DFT results

compound	symmetry	case	theory	remark	mean electron mass [m_e]
In2GaAl2P5	Cm, no. 8	-	TPSS	-	0.15
SnBiSbTe4	R-3m, no. 166	-	rVV10	doubtful: the gap is so narrow that the bands may be inverted	0.10
α-mercurous molybdate	-	isolated sheet, 2 monolayers	rev-vdW-DF2	-	0.48
ZrHf3O8	C222	-	GGA-PBEsol	-	0.63
In3Ga2P5	Imm2, no. 44	-	revPBE	-	0.07
hafnium silicate	I4_1md, no. 109	-	GGA-PBEsol	doubtful: the result may have an error that comes from the set-up or the analysis	0.72
Bi2LaFeO6	R3	-	GGA-PBE	doubtful	4.41
SnHf2TiO8	P3m1, no. 156	-	GGA-PBEsol	-	1.25
Al7GaTe4Se4	R3m, no. 160	-	PBE+D3(BJ)	-	0.27
HfSnGeSi3N8	Pm, no. 6	-	GGA-PBEsol	-	0.35
Ge2SSe	P2_1/m, no. 11	-	r²SCAN	-	0.26
Ac4O4BrCl3	I4mm, no. 107	-	GGA-PBEsol	-	0.51
ZrSn3C4	P-43m, no. 215	-	GGA-PBEsol	-	0.39
Al6AsP2Sb3	P31m	-	GGA-PBEsol	doubtful: the gap is so narrow that the bands may be inverted	0.14
Mg4H2O5	P-3m1, no. 164	isolated sheet, 2 monolayers	revPBE+D3(BJ)	doubtful	1.03
Tl3AsSeS2	Cm, no. 8	-	GGA-PBEsol	-	0.25
VNbO5	C2/m, no. 12	-	GGA-PBEsol	doubtful	0.59
BaPbN2C2S2Cl2	Pm	-	rev-vdW-DF2	-	0.83
PtGeO3	Cc, no. 9	-	GGA-PBEsol	-	0.78
ε-InSe	P-6m2	sheet, 3 layers	optB88-vdW	-	0.14
Mg4Zn3O7	C2/m, no. 12	-	r²SCAN+rVV10	-	0.31
Zr2GeSi3O12	P2, no. 3	-	r²SCAN	-	1.05
InGa5P3As3	P31m	-	GGA-PBE	-	0.05
Na4O12I3Br	R3, no. 146	-	GGA-PBEsol	doubtful	2.32